When Pt-site Pd (Pd$_{Pt}$) in YPt$_2$B (P3$_2$12) (1 in 18) is calculated with TM (remark: doubtful: it includes the strain energy of another functional's geometry), the substitution energy E$_{sub}$ is 0.46 eV. When the delta-PtBi$_2$(010) surface (10.2 Å film) is calculated with r²SCAN+SOC, the electronic density of states near the Fermi level (within about 0.2 eV) is 0.475 states/eV per atom. When CaPtZnAl$_2$ (I4mm) is calculated with SevenNet-l3i5 (machine-learned potential), the arithmetic mean of the Voigt and Reuss shear moduli is 20.33 GPa, the modulus of elasticity (Hill average) is 56.07 GPa, the C$_{11}$ is 94.11 GPa, the C$_{12}$ is 54.90 GPa, the C$_{13}$ is 75.87 GPa and the C$_{33}$ is 120.4 GPa. We ran DFT-HSE06 on Be-site Mg (Mg$_{Be}$) in BeP$_2$ (P4$_1$2$_1$2) (1 in 16) and found that its theoretical maximum gap around the Fermi energy is 1.812 eV and its theoretical ε(lowest unoccupied) − ε(highest occupied) is 1.812 eV. When a neutral Pt-on-Sc antisite (site 2 of 2) in Sc3HfPt12 (P4/mmm) (32-atom cell) is calculated with DFT-r2SCAN, the average outward movement of the atoms coordinating the defect site is 0.000 Å and the max. displacement of host atoms is 0.047 Å. We ran DFT-HSE06 on a two-dimensional structure of HfTiSnS₆ (remark: doubtful) and found that its electron affinity is 5.59 eV. We ran r²SCAN+rVV10 on the CuCoS$_2$(11-20) surface (R-3m) (5.0 Å film) and found that its specific surface energy is 1.05 J m-2. We ran TM on PuIn (P4/mmm) and found that its magnetic moment per atom is 2.87 μB per atom. When KLi$_2$ScSb$_2$ (C2/m) is calculated with DFT-PBEsol, the atomic volume is 25.1 Å³ per atom. We ran vdW-DF-cx on the VW$_2$Cr$_3$(110) surface (P4/mmm) (4.2 Å film) and found that its electronic density of states near the Fermi level (within about 0.2 eV) is 1.471 states/eV per atom. We ran DFT-HSE06 on the (100) surface of HfMoN2 (Pnma) (13.6 Å film) and found that its electronic density of states near the Fermi level (within about 0.2 eV) is 0.234 states/eV per atom. We ran rVV10 on S-site Sb (Sb$_{S}$) in Pt$_4$SSe$_6$Te (P1) (1 in 4) and found that its electronic density of states near the Fermi level (within about 0.4 eV) is 0.316 states/eV per atom. We ran DFT-r2SCAN on the (100) surface of UVC2 (Pnma) (8.3 Å film) (remark: doubtful: the cell isn't fully relaxed) and found that its magnetic moment per atom is 0.46 μB per atom. When the TiSi2-type TiGe$_2$(010) surface (10.7 Å film) is calculated with DFT (LDA), the specific surface energy is 1.67 J m-2. When SrZn$_3$ (Pmmn) is calculated with PET-OMAD-S (machine-learned potential) (remark: without LO-TO splitting), the highest-frequency Γ mode without LO–TO splitting is 217 1/cm. We ran DFT-r2SCAN on the Na$_5$Cl$_4$Br(110) surface (C2/m) (3.8 Å film) and found that its electron affinity is 1.95 eV. When Cu-site Fe (Fe$_{Cu}$) (site 2 of 2) in enargite-type Cu$_3$PSe$_4$ (1 in 12) is calculated with DFT-HSE06, the substitution energy E$_{sub}$ is 0.29 eV. When Mg-site Zn (Zn$_{Mg}$) in SrMgCu$_2$Ga$_2$ (C2/m) (1 in 4) is calculated with SevenNet-0 (machine-learned potential), the substitution energy E$_{sub}$ is 0.18 eV. When Rh3Cu4 (I4/mmm) is calculated with DFT-PBEsol, the C$_{33}$ is 229.7 GPa, the C$_{44}$ is 130.3 GPa and the ν$_H$ is 0.330. We ran DFT-r2SCAN on Sb-site Ga (Ga$_{Sb}$) in famatinite Cu$_3$SbS$_4$ (1 in 4) and found that its lattice parameter along the a axis is 5.332 Å, its lattice parameter c is 10.69 Å, its doped-site bond distance d$_{avg}$, averaged over the 4 nearest neighbours is 2.296 Å and its volume change per atom is -1.969 %. We ran DFT-r2SCAN on Pb$_3$CdS$_4$ (Imm2) and found that its atomic volume is 25.7 Å³ per atom. When neutral S on the Te site (S$_{Te}$) (site 2 of 2) in W$_2$S$_3$Te (P3m1) (36-atom cell, from the pure elements) is calculated with PET-MAD-S 1.6+D3(BJ) (machine-learned potential), the formation enthalpy is -1.90 eV. When Pd-site Fe (Fe$_{Pd}$) in CsCl-type PdIn (1 in 16) is calculated with DFT-r2SCAN, the electronic density of states near the Fermi level (within about 0.4 eV) is 0.332 states/eV per atom, the spin polarization ratio near the Fermi energy is -4.57 % and the largest atomic spin magnetic moment is 2.622 Bohr magnetons. When CsTl$_4$I$_5$ (Immm) is calculated with DFT (LDA), the theoretical E$_g$ is 2.43 eV.